Simulation summary

* BaMg$_4$In$_8$ (C2/m, No. 12), H$_{\mathrm{i}}$ (q = 0), vs. pure elements, 26 atoms/cell: MACE-MPA-0 (machine-learned potential) formation energy 0.06 eV
* GeSiCSn (Pm, No. 6), V$_{\mathrm{C}}$ (q = 0) (next to 1 Si), vs. pure elements, 32 atoms/cell: hybrid DFT (HSE06) (remark: doubtful: it includes the strain energy of another functional's geometry) formation energy -0.08 eV
* Ti$_4$N (Cmmm, No. 65), V$_{\mathrm{Ti}}$ (q = 0) (15-fold site), Ti-rich case, periodic cell with 30 atoms: TM (remark: doubtful: it includes the strain energy of another functional's geometry) formation energy 4.27 eV
* CaLa$_2$In$_9$ (P4/mmm, No. 123), V$_{\mathrm{In}}$ (q = 0) (site 1 of 4), vs. pure elements, 24 atoms/cell: PET-OMat-S (machine-learned potential) formation energy 0.93 eV
* Sc$_2$Al$_3$N$_5$ (Imm2, No. 44), V$_{\mathrm{Sc}}$ (q = 0), vs. pure elements, 50 atoms/cell: DFT (r2SCAN) formation energy 9.18 eV
* YScGa$_2$N$_4$ (P2/m, No. 10), F$_{\mathrm{i}}$ (q = 0), vs. pure elements, 32 atoms/cell: hybrid DFT (HSE06) (remark: doubtful: it includes the strain energy of another functional's geometry) formation energy -0.20 eV
* Ca$_4$Sn$_3$GeN$_8$ (R$\bar{3}$m, No. 166), Ca$_{\mathrm{i}}$ (q = 0), vs. pure elements, 32 atoms/cell: DFT (LDA) (remark: doubtful: it includes the strain energy of another functional's geometry) formation energy 4.40 eV
* Sr$_3$Pd$_7$In$_2$ (C2/m, No. 12), V$_{\mathrm{In}}$ (q = 0), vs. pure elements, 36 atoms/cell: hybrid DFT (HSE06) (remark: doubtful: it includes the strain energy of another functional's geometry) formation energy 1.27 eV